Calculated properties

* Ga2IrLaSi(112) surface in I4mm: RPBE RPBE dissociative adsorption energy of CH4 (adjacent fragments) 0.20 eV
* MgThSb(001) surface in I4/mmm: RPBE RPBE dissociative adsorption energy of CH4 (adjacent fragments) 0.79 eV
* Lu2Cu2In in P4/mbm, (201) surface: RPBE RPBE dissociative adsorption energy of CH4 (adjacent fragments) 0.13 eV
* La2Cu2In in P4/mbm, (201) surface: RPBE RPBE dissociative adsorption energy of CH4 (adjacent fragments) 0.62 eV
* InPt2Th2(201) surface in P4/mbm: RPBE RPBE dissociative adsorption energy of CH4 (adjacent fragments) 0.76 eV
* AcNi2Ga3 in Cmcm, (100) surface: RPBE RPBE dissociative adsorption energy of CH4 (adjacent fragments) 0.50 eV
* Zn3Co4Ge3(001) surface in I4/mmm: RPBE (remark: on (001), nearest to Ge and Zn) RPBE dissociative adsorption energy of CH4 (adjacent fragments) 0.87 eV
* C15 LaRh2 in Fd-3m, (111) surface: RPBE RPBE dissociative adsorption energy of CH4 (adjacent fragments) -0.05 eV
* TaZrC2(10-14) surface in R-3m: RPBE RPBE dissociative adsorption energy of CH4 (adjacent fragments) 1.20 eV
* Nd2NiIrC4 in Pmm2, (100) surface: RPBE RPBE dissociative adsorption energy of CH4 (adjacent fragments) 0.14 eV